Simulation summary

r²SCAN+SOC gives Al substituting for Zn (site 2 of 3) in Ba2Zn4In3Sn [P-4m2] (1 in 16) an average DOS within approximately ±0.4 eV of the Fermi level of 0.386 states/eV per atom.
HSE12s gives a Bi substitutional on As in tetragonal Pd7ZnAs2Te2 [I4/mmm] (1 in 4) an average DOS within approximately ±0.4 eV of the Fermi level of 0.312 states/eV per atom.
rev-vdW-DF2 gives ScTiPt [P-62m] an average DOS within approximately ±0.4 eV of the Fermi level of 0.957 states/eV per atom.
optB88-vdW predicts that hexagonal LaRh6Sn4 [P-6m2] has an average DOS within approximately ±0.4 eV of the Fermi level of 0.497 states/eV per atom.
DFT-PBEsol gives rhombohedral SrAg3Se3 [R-3] an average DOS within approximately ±0.4 eV of the Fermi level of 0.643 states/eV per atom.
DFT-HSE06 predicts that HfOsP [P31m] has an average DOS within approximately ±0.4 eV of the Fermi level of 0.339 states/eV per atom.
OFR2 predicts that Pd3Cu5 [Cmmm] has an average DOS within approximately ±0.4 eV of the Fermi level of 0.552 states/eV per atom.
DFT-HSE06 predicts that hexagonal ordered Zr3Ga0.5Al0.5 [P-6m2] has an average DOS within approximately ±0.4 eV of the Fermi level of 0.624 states/eV per atom.
DFT-HSE06 predicts that a neutral Fe vacancy in Cr2FeGaN [P4/mmm] (30-atom cell) has an average DOS within approximately ±0.4 eV of the Fermi level of 0.281 states/eV per atom, a spin polarisation near the Fermi level of 47.93 %, a total spin magnetic moment of the cell of 53.83 Bohr magnetons and a maximum site-projected spin moment of 2.993 Bohr magnetons.
DFT (LDA) gives 1T-silicon ditelluride an average DOS within approximately ±0.4 eV of the Fermi level of 0.484 states/eV per atom.
DFT-r2SCAN gives an As substitutional on Sb in cubic Ba2MgSbO6 [Fm-3m] (1 in 4) an average DOS within approximately ±0.4 eV of the Fermi level of 0.621 states/eV per atom.
r²SCAN+SOC predicts that neutral interstitial B in hexagonal CaPt2 [P6_3/mmc] (36-atom cell) has an average DOS within approximately ±0.4 eV of the Fermi level of 0.502 states/eV per atom.
HSE12s gives L12 PtNi3 [Pm-3m] an average DOS within approximately ±0.4 eV of the Fermi level of 0.301 states/eV per atom, a spin polarisation near the Fermi level of -28.15 % and a maximum site-projected spin moment of 1.047 Bohr magnetons.
DFT-r2SCAN predicts that orthorhombic Ta4RuRh3Ga2Al2 [Imm2] has an average DOS within approximately ±0.4 eV of the Fermi level of 0.430 states/eV per atom, a G_VRH of 67.33 GPa, a Young's modulus (Voigt–Reuss–Hill average) of 182.8 GPa, a ΔE_mix vs. P-6m2 Ta2Rh2GaAl and P-6m2 Ta2Ru2GaAl of -12.40 meV atom⁻¹, a νH of 0.357 and a speed of sound (longitudinal, polycrystalline) of 4.993 km s⁻¹.
DFT-PBEsol predicts that Mg7In [P-6m2] has an average DOS within approximately ±0.4 eV of the Fermi level of 0.415 states/eV per atom.
DFT (LDA) predicts that cubic BaPbHfNbO6 [F-43m] has an average DOS within approximately ±0.4 eV of the Fermi level of 0.310 states/eV per atom.
DFT-r2SCAN gives a C substitutional on B in tetragonal LaCoBN [P4/nmm] (1 in 8) an average DOS within approximately ±0.4 eV of the Fermi level of 0.193 states/eV per atom.
DFT-HSE06 gives a Cl substitutional on Te in trigonal Y6RhTe2 [P31m] (1 in 6) (remark: doubtful: the cells may differ in a second way, such as a distortion that only some of them made, so their differences needn't come from the stated change) an average DOS within approximately ±0.4 eV of the Fermi level of 0.684 states/eV per atom.
MS2 predicts that trigonal Fe2Si3 [P-3m1] has an average DOS within approximately ±0.4 eV of the Fermi level of 0.626 states/eV per atom.
DFT-PBEsol gives a neutral S self-interstitial in triclinic Nb5S2 [P-1] (28-atom cell) an average DOS within approximately ±0.4 eV of the Fermi level of 0.689 states/eV per atom.
DFT-PBEsol predicts that a neutral In-site vacancy (10-fold site) in orthorhombic In5Al [Fmmm] (24-atom cell) has an average DOS within approximately ±0.4 eV of the Fermi level of 0.477 states/eV per atom.
DFT-HSE06 predicts that a La substitutional on Y in tetragonal YCuP [I4_1md] (1 in 10) has an average DOS within approximately ±0.4 eV of the Fermi level of 0.339 states/eV per atom.
DFT-r2SCAN predicts that Cr3W3B8 [P-1] has an average DOS within approximately ±0.4 eV of the Fermi level of 0.456 states/eV per atom, a spin polarisation near the Fermi level of 28.91 % and a maximum site-projected spin moment of 2.370 Bohr magnetons.
MGGAC predicts that orthorhombic Ta2NbMoSe8 [Imm2] has an average DOS within approximately ±0.4 eV of the Fermi level of 0.554 states/eV per atom.
DFT-r2SCAN gives Ca3NTe [Pm-3m] an average DOS within approximately ±0.4 eV of the Fermi level of 0.366 states/eV per atom.
rVV10 predicts that rhombohedral ordered Zr0.75Ti0.25Se2 [R-3m] has an average DOS within approximately ±0.4 eV of the Fermi level of 0.200 states/eV per atom, a G_VRH of 13.80 GPa, a Young's modulus (Voigt–Reuss–Hill average) of 36.42 GPa, an elastic modulus C11 of 100.5 GPa, an elastic modulus C12 of 23.80 GPa and an elastic modulus C13 of 12.45 GPa.
DFT-r2SCAN predicts that a neutral Sb vacancy in Mg2Pt5Sb [Pbam] (32-atom cell) has an average DOS within approximately ±0.4 eV of the Fermi level of 0.300 states/eV per atom.
r²SCAN+rVV10 gives a Ta substitutional on Ti (3-fold site) in trigonal WTiC2 [P31m] (1 in 9) an average DOS within approximately ±0.4 eV of the Fermi level of 0.415 states/eV per atom.
DFT-r2SCAN predicts that a Co substitutional on Pd (6-fold site) in orthorhombic Pd2Ge3 [Pnma] (6.25% Co) has an average DOS within approximately ±0.4 eV of the Fermi level of 0.267 states/eV per atom.
vdW-DF-cx predicts that a Nb substitutional on Ta (site 5 of 5) in monoclinic Ta5C2N3 [Cm] (1 in 15) has an average DOS within approximately ±0.4 eV of the Fermi level of 0.460 states/eV per atom.
HSE06+D3(BJ) gives a Zn substitutional on In in trigonal In2Bi2Te5 [P-3m1] (1 in 8) (remark: doubtful) an average DOS within approximately ±0.4 eV of the Fermi level of 0.292 states/eV per atom.
rVV10 predicts that orthorhombic TaWV2S8 [Pmm2] has an average DOS within approximately ±0.4 eV of the Fermi level of 0.471 states/eV per atom, a spin polarisation near the Fermi level of -11.75 % and a maximum site-projected spin moment of 1.035 Bohr magnetons.